A neutral Zn vacancy in wurtzite ZnSe (space group P63mc) (36-atom cell) was studied in rSCAN (remark: doubtful: the moment doesn't fit the electron count, so bands are partly filled on this k-mesh), where its calculated widest gap near the Fermi level equals 1.952 eV and its calculated gap between filled and empty levels equals 0.000 eV. In the lab, undoped ZnSe (wurtzite, P63mc) shows a band gap of 2.8 eV (0 K, direct).
P substituting for Ge (PGe) in GePt2SiTi2 (space group P-4m2, #115) (1 in 4) was studied in vdW-DF, where its calculated widest gap near the Fermi level equals 0.891 eV and its calculated gap between filled and empty levels equals 0.000 eV.